First-principles data

DFT-r2SCAN predicts that SrIrSnH₂ [P6₃/mmc] has a bulk modulus of 74 GPa.

r2SCAN+rVV10 gives Cd4ZnTe5 [I-4] a bulk modulus of 44 GPa.

DFT-r2SCAN gives MgHfIr2 [Fm-3m] a bulk modulus of 203 GPa.

DFT-r2SCAN predicts that Sc₂TlS [R-3m] has a bulk modulus of 82 GPa.